formula & case & theory & remark & surface-normal component of the infrared intensity per cell [km/mol] \\
\hline
alpha-cristobalite SiO2 (101) surface carrying 4.9 × 10¹⁴ single silanols/cm² & band of the bend of CH bonded to two C and Ir (mixed with the C-C stretch of CH2 bonded to two C; the 5th highest in wavenumber of 8 such; 2 modes per cell) at the reacting site after the step O-H* + Ir(EtCp)(cod) → O-Ir(cod)* + EtCpH (cod = 1,5-cyclooctadiene), in-plane cell area of 1.6 nm² & r2SCAN+rVV10 & not checked against measurements; the product may have lower forms & 0.6 \\